Simulation summary

1. ordered Ta$_{0.5}$Nb$_{0.5}$Ru [No. 123], $\mathrm{W_{Ta}}$, 1/8 substitution: r²SCAN DOS near E$_{F}$ (about ±0.4 eV) 0.793 states/eV per atom
2. ordered Ga$_{0.5}$Al$_{0.5}$ [No. 166]: RPBE DOS near E$_{F}$ (about ±0.4 eV) 0.411 states/eV per atom
3. NaZnSb [No. 129]: LDA DOS near E$_{F}$ (about ±0.4 eV) 0.122 states/eV per atom
4. HfNbAlC [No. 164], $\mathrm{Sc_{Hf}}$, 25% Sc substitution: r²SCAN DOS near E$_{F}$ (about ±0.4 eV) 0.371 states/eV per atom
5. SnMoSe4 [P-6m2], As substituting for Se (next to 3 Mo), 1 in 16: r2SCAN+rVV10 DOS near E$_{F}$ (about ±0.4 eV) 0.274 states/eV per atom
6. TiCoGe$_{2}$Si$_{2}$ [No. 160], neutral $\mathrm{Co_{Ti}}$, supercell size: 24 atoms: MS2 DOS near E$_{F}$ (about ±0.4 eV) 0.406 states/eV per atom
7. ordered Hf$_{0.5}$Ti$_{0.5}$N [No. 123]: r²SCAN DOS near E$_{F}$ (about ±0.4 eV) 0.370 states/eV per atom
8. ZrSnTe [No. 129]: LDA (remark: doubtful) DOS near E$_{F}$ (about ±0.4 eV) 0.271 states/eV per atom
9. TaMoSSe3 [P3m1], neutral Ta vacancy, 24-atom cell: PBE+D3(BJ) DOS near E$_{F}$ (about ±0.4 eV) 0.251 states/eV per atom
10. W2MoN3 [Amm2], neutral W vacancy (site 2 of 2), 30-atom cell: GGA-PBEsol (remark: doubtful: the average over energy may be far from the value at the Fermi level itself, and can even change the other way) DOS near E$_{F}$ (about ±0.4 eV) 0.449 states/eV per atom
11. dhcp Co [No. 194]: GGA-PBE DOS near E$_{F}$ (about ±0.4 eV) 1.034 states/eV per atom, spin polarization P close to the Fermi level -63.96 %, largest on-site spin moment 1.653 μB; vs experimental value: Co (phase not stated): ordered moment 1.71 μB (for Co, spin moment, 3d plus 4s, neutron diffraction)
12. PdSe2 [Pa-3]: GGA-PBE DOS near E$_{F}$ (about ±0.4 eV) 0.549 states/eV per atom
13. alpha-Pt$_{2}$Si, neutral $\mathrm{V_{Pt}}$, supercell size: 24 atoms: GGA-PBEsol DOS near E$_{F}$ (about ±0.4 eV) 0.310 states/eV per atom
14. CdSnSb2 [P3m1]: GGA-PBEsol DOS near E$_{F}$ (about ±0.4 eV) 0.276 states/eV per atom
15. Ti$_{2}$PtAu [No. 123], neutral $\mathrm{H_{i}}$, supercell size: 32 atoms: GGA-PBEsol DOS near E$_{F}$ (about ±0.4 eV) 1.062 states/eV per atom
16. MoTaSTe$_{3}$ [No. 156], $\mathrm{Bi_{Te}}$ (site 3 of 3), 16.7% Bi substitution: WC (remark: doubtful) DOS near E$_{F}$ (about ±0.4 eV) 0.615 states/eV per atom